First-principles data

W4Mo (Fmmm), +1.6% uniaxial strain along [010] / EAM (force field) (remark: without LO-TO splitting) / top zone-centre optical mode 255 cm^-1
gamma'-MoC, using the MoN cell parameters / HSE06 / calculated band-gap energy 0.00 eV [lab value: unstrained MoC (NaCl type, Fm-3m): band gap 0 eV (a metal, no gap)]
Rb₂PoCl₆ (Fm3̄m, cubic) / PBEsol+SOC / incompressibility 12 GPa
ScHf3Zr (Cm) / PBEsol / average DOS within approximately ±0.4 eV of the Fermi level 1.387 states/eV per atom / shear modulus (VRH average) 41.14 GPa / aggregate Young's modulus Y (VRH) 107.6 GPa / highest Γ-point phonon frequency of the simulation cell 201.2 cm^-1 / alloy formation enthalpy from the I4/m parent compounds ScZr₄ and ScHf₄ -0.172 meV atom⁻¹ / Poisson's ratio (Voigt–Reuss–Hill average) 0.308
LaPt₂Al (R3̄m, rhombohedral) / BLYP+SOC (remark: doubtful: it includes the strain energy of another functional's geometry) / formation energy per atom -1.20 eV per atom
CdHg₄S₃Te₂ (Cm, monoclinic) / r²SCAN / ρ 7.148 g/cm3 / mean nearest-neighbour distance 2.608 angstrom / lattice constant a 14.53 angstrom / b lattice parameter 4.392 angstrom / c-axis lattice parameter 10.68 angstrom / conventional-cell β 120.3 °
Ru₂Al₃ (I4/mmm, tetragonal) / PBEsol / cell volume per atom 13.5 Å^3/atom
GeSn₆C (P3m1, trigonal), (0001) biaxial strain, ε = -1.2% / GFN1-xTB (tight binding) / cell volume per atom 26.2 Å^3/atom